Computed values

vdW-DF gives ordered Sc<sub>0.6</sub>In<sub>0.2</sub>Al<sub>0.2</sub>N in Imm2, no. 44 a hole mass (harmonic mean over directions) of 0.483 m_e. WC predicts that the (11-20) surface of ScAlN2 in P3m1 (10.0 Å film) has an ionization energy of 4.29 eV. DFT (LDA) predicts that ordered In<sub>1.5</sub>Ga<sub>0.5</sub>AsN in Pm, no. 6 (remark: doubtful: it includes the strain energy of another functional's geometry) has an energy of formation of -0.12 eV/atom. DFT (LDA) predicts that SnTiZr<sub>2</sub>Pb<sub>4</sub>O<sub>12</sub> in I4mm, no. 107 has an energy of formation of -2.55 eV/atom.